Calculated properties

[SCAN] HfCdRb₂Se₄ (P6̄m2, No. 187) (remark: doubtful: it includes the strain energy of another functional's geometry): formation enthalpy = -0.90 eV atom⁻¹
[MS2] AlGaIn₂As₄ (P3m1, No. 156) (remark: doubtful: it includes the strain energy of another functional's geometry): formation enthalpy = -0.30 eV atom⁻¹
[PET-OMat-S (machine-learned potential)] CeLaB₈C₄ (I4/mmm, No. 139): formation enthalpy = -0.01 eV atom⁻¹
[DFT-LDA] ScBSb₂ (Pmma, No. 51): formation enthalpy = 0.23 eV atom⁻¹